compound; space group; case; theory; result; expt.
Ta16SiC8As7; P-6m2; -; DFT-r2SCAN; net magnetic moment 0.00 μB per atom; -
TcAl6Lu17O36; P1; (001)-oriented surface; DFT-r2SCAN; surface energy 1.47 J/m²; -
SnTi9Sc8B36; R-3m; (0001)-oriented surface; DFT-r2SCAN; surface energy 2.98 J/m²; -
GaCu2La2; Immm; -; DFT-r2SCAN; bulk modulus 64 GPa; -
GaAl31Sb16P16; C2; -; HSEsol; theoretical band gap 1.71 eV; -
Co3CsO6; Cmcm; -; DFT-r2SCAN; bulk modulus 73 GPa; -
V2Ca3O8; C2/m; -; DFT-r2SCAN; "density 3.46 g/cm³; energy above competing phases 0 meV/atom; cohesive energy 6.01 eV/atom"; V2Ca3O8 (R3c): density = 3.177 g/cm³ (X-ray density)
GaScCaO4; R3m; -; DFT-r2SCAN; formation energy -2.92 eV per atom; -
1T-TiTe2; P-3m1; (10-1-1)-oriented surface; DFT-r2SCAN; surface energy 0.38 J/m²; -
beta-HfNBr; -; scheme: MBD-FI, parts: layers; HSE06+TS (on r2SCAN+rVV10's structures); exfoliation energy in HSE06+TS 21.2 meV/Å²; -
Ga5CuSe8; P-42m; -; DFT-r2SCAN; formation energy -0.67 eV per atom; -
ScCuBa2O4; P4/mmm; -; DFT-r2SCAN; "density 5.47 g/cm³; energy above competing phases -40 meV/atom; cohesive energy 5.70 eV/atom"; -
GeSb4Se7; P-3m1; -; r2SCAN+D4; volume 26.5 Å³ per atom; -
GaMg2SbN4; Pc; (230)-oriented surface; DFT-r2SCAN; surface energy 1.58 J/m²; -
spinel Fe2ZnO4; Fd-3m; (100)-oriented surface, on: cation; r2SCAN+U; "adsorption energy of H2O on a metal or metalloid ion -1.27 eV; adsorption energy of NH3 on a metal or metalloid ion -1.31 eV; adsorption energy of H2O on a metal or metalloid ion less that of NH3 0.04 eV"; -
CdAg2SiTe3Se; Cm; -; a fit to the RPA's screening (on r2SCAN's bands); inverse range of the screening 1.17 Å⁻¹; -
VBe8Sn3Si4P16; I-4; -; HSEsol; net magnetic moment 0.00 μB per atom; -
Ag4CdGe2S7; Cc; -; r2SCAN+rVV10; bulk modulus 52 GPa; -
AlCdCuTe3; Cm; neutral Cd-site vacancy (VCd), Cd-rich limit; r2SCAN+rVV10; formation energy 1.29 eV; -
Sc3Rh2In3; P-62m; -; r2SCAN+rVV10; formation energy -0.76 eV per atom; -
AgKCO3; Ibca; (021)-oriented surface; DFT-r2SCAN; surface energy 0.26 J/m²; -
CsNa2F3; Immm; -; r2SCAN+rVV10; "shear modulus 19 GPa; Young's modulus 49 GPa"; -
InGaO2; R32; (0001) surface; DFT-r2SCAN; surface energy 0.43 J/m²; -
Ba2CuS3; Immm; (110) surface; DFT-r2SCAN; surface energy 0.46 J/m²; -